Computed values

B3LYP-D4/C-PCM with no outer waters predicts that [Ge(H2PO4)(H2O)3]⁺ in aqueous solution (seesaw, singlet, ligand bound by 1 phosphoryl O, protonated at phosphoryl O ×2; ligand, in any protonation state: phosphate) has a highest harmonic wavenumber of 3826 cm-1.
r2SCAN+rVV10 predicts that the reaction N2H4 → NHNH2* + H* (dissociative adsorption) on clean (100) surface of TiN (1.16 nm² surface cell) (remark: not checked against measurements; its electronic state is in doubt) has an adsorption energy before reaction (negative if bound) of -1.20 eV, a reaction energy (from the separated reactants to the product) of -0.54 eV and a reaction energy (from the separated reactants to the product, at the best site found) of -1.13 eV.
r2SCAN on HSE06 geometries gives the iron-cadmium pair (Fe(Ga)–Cd(Ga)) in GaN (charge -1, spin 5/2, about Cs symmetry, nucleus: Ga with 4 N at 1.94 to 1.95 Å, 3.17 Å from the atom with the most spin, mean of 2 alike, the higher in isotropic coupling's size of 2 such) a quadrupole coupling eQVzz/h of ⁶⁹Ga of 1.50 MHz and a net spin on the atom (in its Voronoi cell) of 0.009 electrons.
HSE06 on r2SCAN+rVV10 geometries gives monolayer boron phosphide on a polar monolayer of α-In2Se3-type Ga2Se3 (2×2 on √3×√3 cells, rotated by 30°, the polar layer strained to fit, the polar layer's dipole towards boron phosphide, which lies on its fourfold side) (remark: not checked against measurements) a valence band offset (boron phosphide's edge minus the polar layer's) of -0.468 eV, a valence band edge of boron phosphide relative to the vacuum below the polar layer of -6.894 eV, a conduction band offset (boron phosphide's edge minus the polar layer's) of -0.965 eV and a conduction band edge of boron phosphide relative to the vacuum below the polar layer of -5.567 eV.
PBE0-D3(BJ)/SMD//B3LYP-D4 with no outer waters predicts that [Fe(H2O)6]²⁺ + C10H12N2O8⁴⁻ ⇌ [Fe(C10H12N2O8)]²⁻ + 6 H2O (aq) (ligand, in any protonation state: ethylenediaminetetraacetate) (remark: the same calculation in ωB97M-V/SMD missed its lab check; the method's mean absolute error on like measurements is 10.0 log units) has a log10 of the binding constant at 25 °C of 44.8.
DFT-r2SCAN predicts that the oxygen-gallium pair (O(i)–Ga(In)) in bixbyite In2O3 in Ia-3, No. 206 (charge +1, C1 symmetry, local vibrational mode: the only one, mainly a stretch of O-O) has a share of the mode's kinetic energy (on the defect's O) of 0.51, a share of the mode's kinetic energy (on an O 1.35 Å from the defect's O) of 0.48 and an angle of the motion from a ⟨110⟩ direction (for the defect's O) of 15 degrees.
DD-r2SCAN predicts that N on O's site in ZrSiO4 in I41/amd (net spin 1 μB at charge 0 and 0 μB at charge -1) (remark: such values missed their lab check) has a vertical emission energy if radiative (electron capture at charge 0) of 3.11 eV, a vertical photoionization energy (electron release from charge -1) of 5.73 eV, a vertical emission energy if radiative (hole capture at charge -1) of 1.95 eV and a vertical photoionization energy (hole release from charge 0) of 4.57 eV.
r2SCAN+rVV10 gives MgCp2 adsorbed on amorphous HfO2 with 6.7 F per nm² (associative (non-dissociative) adsorption at 0.84 nm⁻²) (remark: partly dissociated, with a bond stretched by over 18%; one small patch, and a learned potential made the glass; the surface is metastable, as it has a lower form; a bond of the surface opens) a deformation energy of the surface of 0.89 eV, a deformation energy of the adsorbate of 1.74 eV, an interaction energy of the deformed adsorbate and surface of -4.10 eV and a nonlocal dispersion term of the adsorption energy of -0.66 eV.
rev-vdW-DF2//r2SCAN+rVV10 predicts that HNMe2 adsorbed on α-quartz SiO2(10-10) with 7.6 vicinal silanols per nm² (coverage 0.76 per nm², intact) (remark: the same calculation in r2SCAN+rVV10 missed its lab check; at best metastable, as a reacted form is lower in r2SCAN+rVV10) has an adsorption energy (negative if bound) of -0.84 eV.
optB86b-vdW predicts that a bilayer of WSiGeN4 (N-Si-N-W-N-Ge-N from the bottom) on WSi2N4 in AbBcBbA AcCbCcA stacking (stacking notation starts at the bottom, capitals mark anions, common in-plane lattice imposed on the layers) (remark: not checked against measurements) has an energy relative to AbBcBbA BaAcAaB stacking of 81.17 meV per unit cell, an interlayer spacing between the facing atomic planes of 3.463 Å and an electrostatic potential step (vacuum above minus below) of -542.3 mV.
PBE0-D3(BJ)//ωB97X-D3(BJ) gives the gas-phase abstraction Mo(PhMe)2 + OH → Mo(cyclo[C(CH2)CHCHCHCHCH])(PhMe) + H2O (remark: the same calculation in ωB97M-V missed its lab check on activation energies) an activation enthalpy at 298 K (from separated reactants, doublet path) of -102.5 kJ/mol.
ωB97M-V/C-PCM//B3LYP-D4 gives the aqueous cleavage of the Si-H bond of Si-H at a corner of a ten-atom cage cut from silicon and capped with H, as on a (111) face (a cluster model of silicon) by water (helped by H3PO4) (3 additional explicit H₂O, etchant at 1 mol L⁻¹, associative reaction path) (remark: this method missed its lab check; the change with temperature is unreliable) a log10 of the Eyring rate per bond in s⁻¹ (80 °C, 1 mol/L of etchant) of -14.4 and a log10 of the Eyring rate per bond in s⁻¹ (160 °C, 1 mol/L of etchant) of -11.4.
DFT-HSE06 gives the antimony-arsenic pair (Sb(Ge)–As(Ge)) in Ge (lowest-energy structure taken separately for each charge) (remark: the pair may not be bound) a transition level above the valence band top at a hydrostatic volume change of -1.5% (+2/0) of 0.429 eV, a transition level above the valence band top at a hydrostatic volume change of +1.5% (+2/0) of 0.446 eV, a transition level above the valence band top at -2% biaxial strain in the (001) plane in the most favourable orientation (+2/0) of 0.314 eV, a transition level above the valence band top at +2% biaxial strain in the (001) plane in the most favourable orientation (+2/0) of 0.267 eV, a transition level above the valence band top at -1% strain under uniaxial stress along [110] in the most favourable orientation (+2/0) of 0.356 eV and a transition level above the valence band top at +1% strain under uniaxial stress along [110] in the most favourable orientation (+2/0) of 0.388 eV.
DFT-PBEsol predicts that the band of the bend of OH bonded to Ga and In (the higher in wavenumber of 2 such; one mode per cell) at the reacting site before the step O-MoO2Cl* + H2O → O-MoO2(OH)* + HCl (earlier: MoO2Cl2 binds at O-H and loses Cl as HCl) on amorphous InGaZnO4 with 6.9 OH per nm² (1.2 nm² cell) (remark: such values missed their lab check in r2SCAN+rVV10; one small patch, and a learned potential made the glass) has a harmonic wavenumber of 1123 cm-1.
HSE06-D3(BJ)//r2SCAN+rVV10 gives the reaction PH3(g) + Cl* → PH2* + HCl(g) (exchange with a surface group; the molecule's H atom bonds to the surface group's Cl atom, and the rest of the molecule stays on the surface) at a surface In atom on InSb (110) surface, otherwise clean (Sb-H at a neighbouring site, 1.80 nm² periodic surface cell) (remark: not checked against measurements; the barrier may be largely the molecule's release from another site; the saddle may be that of another motion) an activation barrier (from the adsorbed state) of 1.28 eV, a transition-state energy (relative to the separated reactants) of 0.30 eV, a reverse barrier (from the adsorbed products) of 0.00 eV and an overall barrier (largest rise from any state to a later one, desorption included) of 1.88 eV.
ωB97M-V/SMD//B3LYP-D4 with no outer waters predicts that [Ti(C3H2O4)2(OH)2]2- in aqueous media (octahedral, singlet, ligand bound by 4 carboxyl O; ligand, in any protonation state: malonate) has a HOMO energy of -9.919 eV, a LUMO energy (may be a diffuse state) of 0.458 eV, a continuum solvation energy of -713.6 kJ/mol and a dipole moment (about the center of mass) of 0.18 D.
DFT-r2SCAN gives a periodically ordered alloy containing 1 N_Si per 16 Si lattice sites in Si in Fd-3m, No. 227 (charge-neutral Si15N cell with R3m symmetry, sheared on the (111) plane in the [11-2] direction, remaining stresses relaxed to zero) (remark: the cell distorts with no load, and only one orientation of that was followed) a volume change (at 15.8% shear strain) of -0.6 % and a volume change (at 16.2% shear strain) of -0.7 %.
DFT-HSE06 predicts that the germanium-carbon pair (Ge(Si)–C(Si)) in β-Si3N4 in P63/m, No. 176 (charge +1, spin 1/2, about C1 symmetry, nucleus: N with 2 Si at 1.73 to 1.74 Å and 1 Ge at 1.82 Å, 2.74 Å from the atom with the most spin) has a principal ¹⁴N hyperfine value (smallest in size) of 3.78 MHz, a principal ¹⁴N hyperfine value (middle in size) of 3.85 MHz, a principal ¹⁴N hyperfine value (largest in size) of 17.8 MHz and a core-polarization part of the isotropic ¹⁴N hyperfine coupling of -4.48 MHz.
DFT-HSE06 predicts that an O vacancy holding one H in amorphous Sn-Zn oxide (Sn:Zn = 1:2) (mean over sites) (remark: a learned potential made the glass; not checked against measurements; the RPA puts such levels lower in energy; some of its traps are shallow in r2SCAN, and may ionise in a larger cell) has a transition level below conduction band (+1/-1) of -0.51 eV and a transition level below conduction band (+1/-1, after any downhill hop at each charge) of -0.63 eV.
harmonic transition-state theory on optB88-vdW//rev-vdW-DF2 gives the reaction AlH(Cp)* → AlH* + (Cp)* on Al/Ru-terminated RuAl(110) (remark: the same calculation in rev-vdW-DF2 missed its lab check on barriers; an adsorbate's ring lies on the surface, and has nearly left its metal) a log10 of the forward rate constant in s⁻¹ (200 °C) of 9.2, a log10 of the forward rate constant in s⁻¹ (300 °C) of 10.1 and a log10 of the forward rate constant in s⁻¹ (400 °C) of 10.7.
r2SCAN+rVV10 gives Pca2₁ ZrO2 ((101) film biaxially strained by +3%, P reversal in 32 f.u., lowest path found, path unconstrained) a volume per cation site (at the transition state) of 34.96 Å³ and a calculated band gap (at the transition state) of 4.36 eV.
DFT-HSE06 predicts that the tin-lithium pair (Sn(Ga)–Li(Ga)) in beta-Ga2O3 in C2/m, No. 12 (charge +1, spin 1, on the Ga site with 4 O at a mean 1.84 Å and the Ga site with 6 O at a mean 2.00 Å, about Cs symmetry, nucleus: Ga with 4 O at 1.81 to 1.89 Å, 1.89 Å from the atom with the most spin, mean of 2 alike) (remark: the isotropic part lacks core polarization) has an isotropic ⁶⁹Ga hyperfine coupling a of -40.4 MHz and an axial ⁶⁹Ga hyperfine coupling b (A∥ = a + 2b) of 0.62 MHz.
HSE06 on r2SCAN+rVV10 geometries predicts that polar orthorhombic (Pca21) HfO2 with Y on 6.25% of the cation sites and compensating vacancies on 1.56% of the O sites (clamped to the polar phase's (001) plane at -1% biaxial strain, in its own lowest orientation, one quasi-random Hf30Y2O63 cell) (remark: not checked against measurements) has an energy relative to the polar Pca21 film of 0.0 meV per formula unit.
G0W0@ωB97X-D3(BJ)//ωB97X-D3(BJ) gives gaseous Cu(NHMe) (name: (methylamido)copper) (remark: not checked against measurements) a binding energy of occupied level 7 (counted from the highest, with levels of like energy grouped) of 14.1 eV, a binding energy of occupied level 8 (counted from the highest, with levels of like energy grouped) of 15.0 eV, a binding energy of occupied level 9 (counted from the highest, with levels of like energy grouped) of 20.6 eV and a binding energy of occupied level 10 (counted from the highest, with levels of like energy grouped) of 25.6 eV.